Simulation summary

According to r2SCAN+D3(BJ), an I_{S} center (site 1 of 3) in TiPt4S3Se7 (P3m1) (1/9 substitution) has an electronic density of states near the Fermi level (within about 0.4 eV) of 0.264 states/eV per atom.
According to WC, a neutral Al-on-Ti antisite (6-fold site) in Ti3Al3Si2C4 (P-3m1) (48-atom cell) (remark: doubtful: the cells may differ in a second way, such as a distortion that only some of them made, so their differences needn't come from the stated change) has an electronic density of states near the Fermi level (within about 0.4 eV) of 0.267 states/eV per atom.